| Compound | Space group | System | Method | Remark | Result |
|---|---|---|---|---|---|
| AsP<sub>3</sub> | P-3m1, no. 164 | - | HSE06+D3(BJ) | doubtful: it relaxed to a cell whose proportions differ from the given one's by over 8% | volume 19 Å³/atom |
| LaZnAl<sub>2</sub>Si | Fmm2, no. 42 | - | PET-OMAD-S (machine-learned potential) | - | volume 19 Å³/atom |
| V<sub>3</sub>Mo<sub>3</sub>Ge<sub>2</sub>Si | P-62m, no. 189 | at the lattice parameters of Ti<sub>3</sub>Mo<sub>3</sub>Ge<sub>2</sub>Si | DFT-r2SCAN | doubtful | phonon contribution to the basal-plane electrical resistivity at 300 K 255.3 μΩ-cm; 300 K lattice-scattering resistivity along c 143.6 μΩ-cm; total EPC strength λ 0.655; electronic mean free path at T = 300 K 1.795 nm |
| TiRh<sub>2</sub>Cu | P4/mmm, no. 123 | - | r2SCAN+SOC | - | electronic DOS in a window of about ±0.2 eV centered on the Fermi energy 0.892 states/eV per atom; average v<sub>F</sub> 2.754 10⁵ m/s |